{"formula": "Ga7P3As3Sb", "sg": "Cm", "case": "neutral P-on-As antisite (site 2 of 3), 42-atom cell, from the pure elements", "xc": "MS-B86bl", "remark": "doubtful: it includes the strain energy of another functional's geometry", "formation enthalpy [eV]": -0.13}
{"formula": "B1 In1 Ir3", "sg": "Pm3̄m", "case": "neutral missing In atom, 40-atom cell, from the pure elements", "xc": "r²SCAN", "formation enthalpy [eV]": 2.74}
{"formula": "Ca3AuAl3Ge2", "sg": "P31m", "case": "neutral B interstitial, 27-atom cell, from the pure elements", "xc": "SCAN", "remark": "doubtful: it includes the strain energy of another functional's geometry", "formation enthalpy [eV]": 1.87}
{"formula": "Lu2GeSiO7", "sg": "Cm", "case": "neutral O vacancy (site 3 of 5), 33-atom cell, from the pure elements", "xc": "MACE-MPA-0 (machine-learned potential)", "formation enthalpy [eV]": 4.60}
{"formula": "Ag8 Ga4 Sr1", "sg": "C2/m", "case": "neutral missing Ga atom, 26-atom cell, from the pure elements", "xc": "MACE-MPA-0 (machine-learned potential)", "formation enthalpy [eV]": 0.65}
{"formula": "Mg4AlNbO8", "sg": "F-43m", "case": "neutral Nb vacancy, 56-atom cell, from the pure elements", "xc": "HSE06", "remark": "doubtful: it includes the strain energy of another functional's geometry", "formation enthalpy [eV]": 18.61}
{"formula": "Ga7PAs2Sb4", "sg": "Imm2", "case": "neutral Sb vacancy (site 1 of 4), 28-atom cell, from the pure elements", "xc": "r²SCAN+rVV10", "formation enthalpy [eV]": 2.95}
{"formula": "Ga2SeS", "case": "neutral S-on-Ga antisite (next to 1 Ga, 2 S and 1 Se) in a sheet, 32-atom cell, from the pure elements", "xc": "LDA", "remark": "doubtful: it includes the strain energy of another functional's geometry", "formation enthalpy [eV]": 2.70}
{"formula": "Al3 In1 N7 Sc3", "sg": "Cm", "case": "neutral missing N atom (site 1 of 7), 42-atom cell, from the pure elements", "xc": "r²SCAN", "formation enthalpy [eV]": 3.81}
{"formula": "tetragonal zirconium oxysulfide", "case": "neutral missing O atom, 24-atom cell, from the pure elements", "xc": "HSE06", "remark": "doubtful: it includes the strain energy of another functional's geometry", "formation enthalpy [eV]": 4.64}
{"formula": "Br2 Cl4 Cs2 Te1", "sg": "I4/mmm", "case": "neutral missing Cl atom, 36-atom cell, from the pure elements", "xc": "PBEsol", "formation enthalpy [eV]": 1.97}
{"formula": "C1 F1 Fr1 O3 Pb1", "sg": "P6̄m2", "case": "neutral F interstitial, 28-atom cell, from the pure elements", "xc": "mBEEF", "remark": "doubtful: it includes the strain energy of another functional's geometry", "formation enthalpy [eV]": -0.49}
{"formula": "Cd2 Ga1 Li1 S4", "sg": "I4̄2m", "case": "neutral missing Li atom, 32-atom cell, from the pure elements", "xc": "LDA", "remark": "doubtful: it includes the strain energy of another functional's geometry", "formation enthalpy [eV]": 3.87}
{"formula": "Cr1 Mo2 N1 Pt1", "sg": "P4/mmm", "case": "neutral missing Mo atom, 30-atom cell, from the pure elements", "xc": "r²SCAN", "remark": "doubtful", "formation enthalpy [eV]": 0.88}
{"formula": "Al4 Co1", "sg": "I4/mmm", "case": "neutral C interstitial, 25-atom cell, Co-rich", "xc": "AM05", "remark": "doubtful: it includes the strain energy of another functional's geometry", "formation enthalpy [eV]": 1.13}
{"formula": "CuZn2P2O8", "sg": "P-1", "case": "neutral Zn vacancy, 26-atom cell, from the pure elements", "xc": "AM05", "remark": "doubtful: it includes the strain energy of another functional's geometry", "formation enthalpy [eV]": 4.94}
{"formula": "Ba3 Bi2 Na3 P1", "sg": "P31m", "case": "neutral Na-on-Ba antisite defect, 27-atom cell, from the pure elements", "xc": "r²SCAN", "formation enthalpy [eV]": 1.98}
{"formula": "Ti2SbS", "sg": "R3m", "case": "neutral Sb vacancy, 52-atom cell, from the pure elements", "xc": "PBEsol", "remark": "doubtful", "formation enthalpy [eV]": 2.15}
{"formula": "Cu1 Pd1 Sn1", "sg": "I4/mmm", "case": "neutral Sn-on-Pd antisite defect, 30-atom cell, from the pure elements", "xc": "HSE06", "remark": "doubtful: it includes the strain energy of another functional's geometry", "formation enthalpy [eV]": 1.55}
{"formula": "Hf2 In1 N1 Ti1", "sg": "P4/mmm", "case": "neutral missing Ti atom, 30-atom cell, from the pure elements", "xc": "r²SCAN", "formation enthalpy [eV]": 1.76}
{"formula": "Ag2 Au9 Pd1", "sg": "P4/mmm", "case": "neutral Pd-on-Ag antisite defect, 24-atom cell, from the pure elements", "xc": "r²SCAN", "formation enthalpy [eV]": -0.18}
{"formula": "La2Pt3NiAl4", "sg": "P-4m2", "case": "neutral Pt interstitial, 30-atom cell, from the pure elements", "xc": "PBEsol", "formation enthalpy [eV]": -0.85}
{"formula": "Cd5ZnS2Se4", "sg": "Cm", "case": "neutral Se-on-S antisite (site 2 of 2), 36-atom cell, from the pure elements", "xc": "PET-MAD-S 1.6 (machine-learned potential)", "formation enthalpy [eV]": 0.17}
{"formula": "Ga1 Se2 Y1", "sg": "R3̄m", "case": "neutral Se-on-Ga antisite defect, 28-atom cell, from the pure elements", "xc": "MS0", "formation enthalpy [eV]": 2.49}